Computed values

* Sb_Si at the (211) twin boundary in C11b WSi2, substituting for Si 1.2 Å from the boundary plane, one solute atom per 0.85 nm²: DFT (r2SCAN) (remark: not checked against measurements) segregation energy from substitutional solution in the WSi2 bulk (negative when the solute is bound) -0.46 eV